crystal, symmetry, system, method, remark, result, experimental value
ordered Hg₀.₅Zn₀.₅Te, P4̄m2, "under biaxial strain of +3% in the (001) plane, other dimensions fixed", DFT-r2SCAN, -, mean nearest-neighbor separation 2.764 Å; shortest Hg–X distance (X in the first shell) 2.881 Å; longest Hg bond length in the first coordination shell 2.881 Å, -
BeHg₂ZnTe₄, R3m, +1.2% biaxial strain parallel to (101̄0), DFT-HSE06, -, atomic volume 31 Å³ per atom, -
ZnSiAs₂ (zinc silicon diarsenide), R3m, at a pressure of 6 GPa, DFT-HSE06, -, atomic volume 20 Å³ per atom, -
ordered In₀.₅Ga₀.₅P₀.₂₅As₀.₇₅, P3m1, -, PET-MAD-S 1.6 (machine-learned potential), -, atomic volume 25 Å³ per atom, -
ordered In₀.₅GaAl₀.₅O₃, R3̄, -, DFT-r2SCAN, -, atomic volume 10 Å³ per atom, -
Zr2HfN, P63/mmc, -, DFT-PBEsol, without LO-TO splitting, highest phonon wavenumber at q = 0 (without LO–TO splitting) 501 1/cm, -
VP2, C2/m, -, PET-MAD-S 1.6 (machine-learned potential), without LO-TO splitting, highest phonon wavenumber at q = 0 (without LO–TO splitting) 425 1/cm, -
bixbyite indium sesquioxide, Ia3̄, -1.5% biaxial strain parallel to (111), DD-r²SCANH, -, calculated bandgap energy 3.6 eV, "unstrained In2O3 (cubic, Ia-3): band gap = 2.8 eV"